Computed values

3C-GaP, Ru substitutional on Ga (Ru_Ga), net spin 1 μB at charge 0 and 2 μB at charge -1 | HISS (remark: the spin is unsure; such values missed their lab check) | spectral width of the emission at T = 0 K (e⁻ capture, initial q = 0) 0.16 eV | PL FWHM (0 K, hole capture, initial charge -1) 0.17 eV
Ru (P63/mmc), Si on Ru's site at the coherent twin boundary on (10-12) | r2SCAN meta-GGA (remark: not checked against measurements; the reference site may not be converged) | ΔE_seg (smaller-volume site in the fault plane, negative = segregation favored) -1.063 eV
gas-phase reaction HF + Si(NH2)(OSiH3)3 → NH3 + SiF(OSiH3)3, second reactant: a molecular model of an amino group on oxide; surface modeled: silicon oxynitride | transition-state theory with Eckart tunneling on CCSD(T)//ωB97X-D3(BJ) (remark: not checked against measurements; overstated, as the saddle lies below the reactants) | log10 rate constant (cm3 molecule-1 s-1, 100 °C, high-P limit) -18.3 | log10 rate constant (cm3 molecule-1 s-1, 200 °C, high-P limit) -17.5 | log10 rate constant (cm3 molecule-1 s-1, 300 °C, high-P limit) -17.0 | log10 rate constant (cm3 molecule-1 s-1, 400 °C, high-P limit) -16.6
amorphous In-Ga-Zn-O (In:Ga:Zn = 1:3:6), O atom (bonded to 1 In and 3 Zn; 3.92 Å from the defect) at interstitial H (charge +1; as a hydroxyl; nearest metals Zn at 2.5 Å, Zn at 2.5 Å, In at 2.7 Å, Ga at 2.9 Å and Zn at 3.0 Å) | HSE06 on r2SCAN geometries (remark: such values missed their lab check; a learned potential made the glass; the structure isn't a minimum in HSE06) | ¹⁷O quadrupolar coupling constant C_Q 2.74 MHz
amorphous In-Ga-Zn-O (In:Ga:Zn = 2:3:1), O atom (bonded to 3 In and 1 Zn; 2.81 Å from the defect) at an O vacancy holding two H (charge 0; as two H on metals; the missing O was bonded to 2 In, 1 Ga and 1 Zn; nearest metals In at 1.8 Å, Ga at 2.1 Å, Zn at 2.4 Å, In at 2.4 Å and In at 3.4 Å) | r2SCAN meta-GGA (remark: such values missed their lab check; a learned potential made the glass; the sign means little, as η is near 1) | ¹⁷O quadrupolar coupling constant C_Q -3.04 MHz | electric-field-gradient (EFG) asymmetry η 0.96
MoSi2 (I4/mmm), antisite disorder, long-range order parameter 0.76, where 1 is ordered and 0 random | DFT (PBEsol) | RMS atomic displacement from lattice sites 0.28 angstrom | largest principal strain against the perfect crystal at equal volume (in any cell, uncertain by up to 2 points) 2.0 %
the gas-phase dissociative electron attachment e⁻ + SnCl(OH)3 → Sn(OH)3 + Cl⁻ | ωB97M-V//ωB97X-D3(BJ) (remark: not checked against measurements) | thermodynamic threshold (T = 0 K) 0.15 eV
vacancy-compensated La-doped Pca2₁ ZrO2, La on 12.5% of cation sites and vacancies on 3.12% of O sites, (111) film at 0% biaxial strain, one quasi-random Zr28La4O62 cell, single domain, axis 1 the long one and 3 along the polarization as counted from fluorite | r2SCAN+rVV10 (remark: not checked against measurements; the polar phase is strongly distorted) | piezoelectric charge constant d33,f of a clamped film, perpendicular to the film plane -0.03 pm/V
the gas-phase reaction SnI4 + H2O → SnI3(OH) + HI | ωB97M(2)//PBE0-D3(BJ) (remark: not checked against measurements; the barrier from the reactants' complex may be much higher) | ΔH‡ (298 K), one step, relative to separated reactants 90.7 kJ/mol
amorphous InGaZnO4 of low density (5.24 g/cm³), O atom (neighbours Zn at 1.93 Å (which has 4 O), In at 2.10 Å (6 O), Zn at 2.11 Å (5 O), In at 2.16 Å (5 O)), defect-free, quenched sample 2, 1 eV broadening, energy scale calibrated to ZnO's measured peak | r2SCAN with a full core hole (remark: such values missed their lab check; a learned potential made the glass) | leading-edge position of the O K-edge XAS at σ_abs = 0.25 Mb 531.89 eV | intensity-weighted mean energy of the O K-edge absorption (528–548 eV) 538.45 eV | E_peak (O K-edge XAS, peak 1 of 3) 534.0 eV | O K-edge absorption peak energy (2nd of 3 peaks) 537.8 eV | O K-edge absorption peak energy (3rd of 3 peaks) 540.3 eV
H at an interstitial site in a-In2O3 | HISS (remark: a learned potential made the glass; not checked against measurements) | inter-sample SD of the (+1/-1) defect transition level from each charge state's minimum-energy site (non-hydride configurations excluded at q = -1) 0.15 eV
alpha-Al2O3 (R-3c), C on O's site next to N on O's site, charge 0, spin 1/2, about C1 symmetry, nucleus: C with 1 N at 1.54 Å and 3 Al at 1.94 to 2.04 Å, part of the defect and with the most spin | PBEsol on HSE06 geometries | A_iso(¹³C) 41.1 MHz | ¹³C anisotropic hyperfine parameter b (A∥ = a + 2b) 56.3 MHz | Voronoi atomic spin population ρ 0.577 electrons